Mg3CdF8 (P2/m, No. 10), neutral F monovacancy (V_F) (site 4 of 4), 24-atom supercell, referenced to the pure elements by SevenNet-0 (machine-learned potential) -> formation enthalpy 4.83 eV
Hf3Ti3N4O6 (Amm2), neutral Hf-on-Ti antisite (next to 3 N and 3 O), 48-atom cell, from the pure elements by PBEsol (remark: doubtful: it includes the strain energy of another functional's geometry) -> formation enthalpy -1.39 eV
Ga4TeSe2S (P3m1, No. 156), neutral S-on-Ga antisite (S_Ga) (site 3 of 4), 32-atom supercell, referenced to the pure elements by MACE-MPA-0 (machine-learned potential) (remark: doubtful: it includes the strain energy of another functional's geometry) -> formation enthalpy 2.55 eV
Ta3NbS8 (C2/m, No. 12), neutral S monovacancy (V_S) (site 1 of 4), 24-atom supercell, referenced to the pure elements by PBE+D3(BJ) -> formation enthalpy 3.41 eV
Ge3SiO8 (Immm, No. 71), neutral O monovacancy (V_O) (site 1 of 3), 36-atom supercell, referenced to the pure elements by MACE-MPA-0 (machine-learned potential) -> formation enthalpy 4.58 eV
Sn3SiO8 (Cmmm, No. 65), neutral O monovacancy (V_O) (next to 3 Sn), 24-atom supercell, referenced to the pure elements by r2SCAN (remark: doubtful: it includes the strain energy of another functional's geometry) -> formation enthalpy 4.62 eV
In3PAs2 (P3m1, No. 156), neutral P-on-As antisite (P_As) (site 1 of 2), 24-atom supercell, referenced to the pure elements by PBE (remark: doubtful) -> formation enthalpy 0.01 eV
CdZnC4N4S4 (I-4, No. 82), neutral N-on-S antisite (N_S), 28-atom supercell, referenced to the pure elements by PBE (remark: doubtful: it includes the strain energy of another functional's geometry) -> formation enthalpy 1.85 eV
WMo2Si6 (C222), neutral Si vacancy (next to 4 Mo, 5 Si and 1 W), 36-atom cell, from the pure elements by PET-MAD-S 1.6 (machine-learned potential) -> formation enthalpy 0.66 eV
FeI2 (P-3m1), neutral Fe vacancy, 24-atom cell, I-rich by r2SCAN+rVV10 (remark: doubtful: it includes the strain energy of another functional's geometry) -> formation enthalpy -1.36 eV
GeSiO4 (C2221), neutral Si interstitial, 24-atom cell, from the pure elements by r2SCAN -> formation enthalpy 3.13 eV
α-NaFeO2-type SrHfN2, neutral Hf monovacancy (V_Hf), 28-atom supercell, referenced to the pure elements by PET-OMat-S (machine-learned potential) -> formation enthalpy 10.75 eV